{"formula": "Mg3Ru2CuSn3", "sg": "P-62m", "xc": "r²SCAN", "partial DOS of Ru 4d states at EF per eV and Ru atom": 0.89, "partial DOS of Cu 3d states at EF per eV and Cu atom": 0.047, "partial DOS of Sn 5s states at EF per eV and Sn atom": 0.048, "partial DOS of Sn 5p states at EF per eV and Sn atom": 0.33}